Calculated properties

We ran DFT-HSE06 on regular Si–O bond near the interface between amorphous SiO2 and amorphous La2O3 on top of it (2.7 Å into the amorphous SiO2 from interface 1, total charge 0, reaction: Si-O + HCl → Si-Cl + H-O) (remark: one path at one site in one model; may include a change elsewhere in the stack; not checked against measurements) and found that its relative energy of the initial state (zero: separated neutral site and HCl gas molecule) is -0.02 eV, its energy at the top of the minimum-energy path relative to the unreacted neutral site and isolated HCl is 3.00 eV and its final-state energy relative to the isolated neutral site and gas-phase HCl is -0.63 eV.